Computed values

Crystal & Space group & Method & Volume [Å³/atom] \\
\hline
NiB$_8$ & C2/m, No. 12 & r2SCAN & 7.5 \\